DFT results

solid Ru(C20H28) (C20H28 has SMILES CC(C)(C)C([c-]1cccc1)C([c-]1cccc1)C(C)(C)C), molecular crystal, space group P21212, 2 formula units per primitive cell, an ordered model of a disordered crystal; rev-vdW-DF2 (remark: this method missed its lab check on differences between like compounds; probably too high, as the crystal has no thermal expansion or disorder); ΔS_subl (T = 298 K, P = 1 bar) 210 J/(mol K)
solid CB4F6O (SMILES [O+]#C[B-](B(F)F)(B(F)F)B(F)F), molecular solid, space group: P21/c, formula units per primitive cell: 8; rev-vdW-DF2 (remark: this method missed its lab check on differences between like compounds; probably too high, as the crystal has no thermal expansion or disorder); ΔS_subl (T = 298 K, P = 1 bar) 211 J/(mol K)
solid phase of SbBr3, molecular crystal, SG Pnma, 4 f.u./primitive cell; rev-vdW-DF2 (remark: this method missed its lab check on differences between like compounds; probably too high, as the crystal has no thermal expansion or disorder; the crystal's vibrations may need more k-points); ΔS_subl (T = 298 K, P = 1 bar) 175 J/(mol K)